Simulation summary

Formula & Symmetry & Method & Result \\
\hline
monoclinic As2Ba6P & P21/c & r²SCAN+rVV10 & mean Bader basin volume V_Bader of Ba 41.6 Å^3; mean Bader basin volume V_Bader of As 50.0 Å^3; mean Bader basin volume V_Bader of P 43.7 Å^3 \\
tetragonal Br5CoK3 & I4/mcm & r²SCAN+U+rVV10 & mean Bader basin volume V_Bader of K 21.8 Å^3; mean Bader basin volume V_Bader of Co 13.6 Å^3; mean Bader basin volume V_Bader of Br 40.1 Å^3 \\
monoclinic Pd2Sc & C2/m & r²SCAN & mean Bader basin volume V_Bader of Sc 10.2 Å^3; mean Bader basin volume V_Bader of Pd 19.5 Å^3 \\
orthorhombic Ag2Ga3Y3 & Cmcm & r²SCAN & mean Bader basin volume V_Bader of Y 17.1 Å^3; mean Bader basin volume V_Bader of Ag 24.8 Å^3; mean Bader basin volume V_Bader of Ga 24.3 Å^3 \\
trigonal CrKO8W2 & P-3m1 & r²SCAN+U & mean Bader basin volume V_Bader of K 19.0 Å^3; mean Bader basin volume V_Bader of Cr 7.5 Å^3; mean Bader basin volume V_Bader of W 11.8 Å^3; mean Bader basin volume V_Bader of O 17.5 Å^3 \\
rhombohedral Co5U & R-3m & r²SCAN & mean Bader basin volume V_Bader of U 18.5 Å^3; mean Bader basin volume V_Bader of Co 12.1 Å^3 \\
tetragonal Au2CoTa & P4mm & r²SCAN & mean Bader basin volume V_Bader of Ta 13.8 Å^3; mean Bader basin volume V_Bader of Co 12.5 Å^3; mean Bader basin volume V_Bader of Au 18.8 Å^3 \\
Sr4Sb2O & P21/m & r²SCAN+rVV10 & mean Bader basin volume V_Bader of Sr 22.4 Å^3; mean Bader basin volume V_Bader of Sb 61.0 Å^3; mean Bader basin volume V_Bader of O 17.5 Å^3 \\
monoclinic AcCl5LiRb & C2/c & r²SCAN+rVV10 & mean Bader basin volume V_Bader of Rb 29.7 Å^3; mean Bader basin volume V_Bader of Li 3.8 Å^3; mean Bader basin volume V_Bader of Ac 24.6 Å^3; mean Bader basin volume V_Bader of Cl 38.8 Å^3 \\
orthorhombic CaS4Y3 & Pmmm & r²SCAN & mean Bader basin volume V_Bader of Ca 12.8 Å^3; mean Bader basin volume V_Bader of Y 15.4 Å^3; mean Bader basin volume V_Bader of S 28.1 Å^3 \\
LiBr3 & R-3m & r²SCAN+rVV10 & mean Bader basin volume V_Bader of Li 3.8 Å^3; mean Bader basin volume V_Bader of Br 35.5 Å^3 \\
monoclinic ClRhTe & C2/m & r²SCAN+rVV10 & mean Bader basin volume V_Bader of Rh 16.8 Å^3; mean Bader basin volume V_Bader of Te 28.8 Å^3; mean Bader basin volume V_Bader of Cl 24.3 Å^3 \\
rhombohedral AlCuNiY & R3m & r²SCAN & mean Bader basin volume V_Bader of Y 16.0 Å^3; mean Bader basin volume V_Bader of Ni 22.0 Å^3; mean Bader basin volume V_Bader of Cu 20.2 Å^3; mean Bader basin volume V_Bader of Al 10.5 Å^3 \\
rhombohedral Fe4Sb4Ti5 & R3m & r²SCAN & mean Bader basin volume V_Bader of Ti 11.3 Å^3; mean Bader basin volume V_Bader of Fe 15.6 Å^3; mean Bader basin volume V_Bader of Sb 25.2 Å^3 \\
tetragonal Cl2Cs3I5Pb2 & I4/mmm & r²SCAN+rVV10 & mean Bader basin volume V_Bader of Cs 43.9 Å^3; mean Bader basin volume V_Bader of Pb 25.0 Å^3; mean Bader basin volume V_Bader of I 53.8 Å^3; mean Bader basin volume V_Bader of Cl 41.7 Å^3 \\
Zr4InC3 & P63/mmc & r²SCAN & mean Bader basin volume V_Bader of Zr 13.0 Å^3; mean Bader basin volume V_Bader of In 29.4 Å^3; mean Bader basin volume V_Bader of C 14.9 Å^3 \\
tetragonal Cu5MgY4 & P4/mmm & r²SCAN & mean Bader basin volume V_Bader of Y 16.5 Å^3; mean Bader basin volume V_Bader of Mg 6.7 Å^3; mean Bader basin volume V_Bader of Cu 24.9 Å^3 \\
Cs3NaTh2Se6 & C2/m & r²SCAN+rVV10 & mean Bader basin volume V_Bader of Cs 38.4 Å^3; mean Bader basin volume V_Bader of Na 10.4 Å^3; mean Bader basin volume V_Bader of Th 22.4 Å^3; mean Bader basin volume V_Bader of Se 40.5 Å^3 \\
InO4V-I & - & r²SCAN & mean Bader basin volume V_Bader of In 11.8 Å^3; mean Bader basin volume V_Bader of V 7.6 Å^3; mean Bader basin volume V_Bader of O 15.8 Å^3 \\
trigonal As2Cs3O6Sr & P-3m1 & r²SCAN & mean Bader basin volume V_Bader of Cs 35.6 Å^3; mean Bader basin volume V_Bader of Sr 17.0 Å^3; mean Bader basin volume V_Bader of As 21.9 Å^3; mean Bader basin volume V_Bader of O 16.9 Å^3 \\
monoclinic IrPdZr2 & P21/m & r²SCAN & mean Bader basin volume V_Bader of Zr 13.8 Å^3; mean Bader basin volume V_Bader of Ir 25.3 Å^3; mean Bader basin volume V_Bader of Pd 21.9 Å^3 \\
tetragonal BaGa2Sn2 & I4/mmm & r²SCAN & mean Bader basin volume V_Bader of Ba 29.0 Å^3; mean Bader basin volume V_Bader of Ga 24.0 Å^3; mean Bader basin volume V_Bader of Sn 30.7 Å^3 \\
W2PdPt3 & Pmm2 & r²SCAN & mean Bader basin volume V_Bader of W 13.3 Å^3; mean Bader basin volume V_Bader of Pd 14.5 Å^3; mean Bader basin volume V_Bader of Pt 16.5 Å^3 \\
orthorhombic Al2CeMn & Cmcm & r²SCAN & mean Bader basin volume V_Bader of Ce 21.1 Å^3; mean Bader basin volume V_Bader of Mn 20.2 Å^3; mean Bader basin volume V_Bader of Al 15.7 Å^3 \\